DFT results

According to DFT-r2SCAN, zinc-blende silicon carbide has a mean linear thermal expansion (1000 K) of 5.0 ppm/K and a mean linear thermal expansion (1300 K) of 5.2 ppm/K.